DFT results

HfSeO, 2D slab, biaxial strain ε$_∥$ = +2% by DFT (PBEsol) → avg. in-plane σ$_{2D}$ (tension > 0) 2.944 N/m
Sn$_4$Se$_3$STe$_4$, 2D slab, biaxial strain ε$_∥$ = -1% by DFT (PBE) → avg. in-plane σ$_{2D}$ (tension > 0) -0.727 N/m
As, 2D slab, biaxial strain ε$_∥$ = -1% by PBE+D3 → avg. in-plane σ$_{2D}$ (tension > 0) -0.739 N/m
TiHfS$_4$, 2D slab, biaxial strain ε$_∥$ = +3% by DFT (PBE) → avg. in-plane σ$_{2D}$ (tension > 0) 2.510 N/m
HfSTe, sheet, -1% biaxial strain in its plane by r2SCAN meta-GGA → avg. in-plane σ$_{2D}$ (tension > 0) -0.829 N/m
SnPbO$_2$, 2D slab, biaxial strain ε$_∥$ = +3.2% by DFT (PBE) → avg. in-plane σ$_{2D}$ (tension > 0) 1.685 N/m
GaIn$_3$Te$_4$, 2D slab, biaxial strain ε$_∥$ = +3% by DFT (PBE) → avg. in-plane σ$_{2D}$ (tension > 0) 1.456 N/m
GeSSe, 2D slab, biaxial strain ε$_∥$ = -1.5% by PW91 → avg. in-plane σ$_{2D}$ (tension > 0) -1.649 N/m